Q: What does r²SCAN+rVV10 give for InAs2Te(211) (P4/mmm) (remark: perhaps lowered by a distortion)?
A: The surface energy γ is 0.17 J m⁻².

Task: estimate the r²SCAN+rVV10 result for CaRhP (Pnma).
Answer: formation enthalpy -1.06 eV/atom